InGaZnO4 (amorphous), In atom (neighbours O at 2.11, 2.12, 2.16, 2.18, 2.30 and 2.41 Å; nearest metal Ga at 3.00 Å; 2.46 Å from the defect) at interstitial H (charge +1; as a hydroxyl; nearest metals Zn at 2.3 Å, Zn at 2.5 Å, In at 2.5 Å, In at 2.6 Å and In at 2.8 Å)
functional: r2SCAN
remark: not checked against measurements; a learned potential made the glass; without the cell's charged background, about 0.2 eV higher per unit of positive charge; with the core hole its sign may differ
initial-state indium 1s core-electron binding energy minus its mean value in the film without defects: -0.24 eV
ΔEB(In 1s, initial state) with respect to the same site in the defect-free cell: 0.35 eV